bare Cu(111), surface Cu atom (bonded to H and 9 Cu, and to B of the adsorbate; 0.1 Å above the adsorbate-free surface's top heavy atom) beside the adsorbed product of the step B2H6 → H* + B2H5* (B2H6 dissociates at its B-H bond), coverage 1.14 per nm² / r2SCAN ΔSCF on r2SCAN+rVV10 geometries (remark: its lab check passed, but had no case like this; the product may have lower forms) / core-level Cu 2p3/2 binding energy (from the Fermi level, calibrated to one measured line) 932.86 eV / core-level Cu 2p3/2 binding-energy shift (relative to the substrate's own line) 0.06 eV / initial-state part of the Cu 2p3/2 shift (relative to the substrate's own line) 0.15 eV / final-state (screening) part of the Cu 2p3/2 shift (relative to the substrate's own line) -0.09 eV